compound; symmetry; system; method; specific surface energy [J/m2]
ZrTaC2; P4/mmm; (110) surface, 9.1 Å film; MACE-MPA-0 (machine-learned potential); 1.9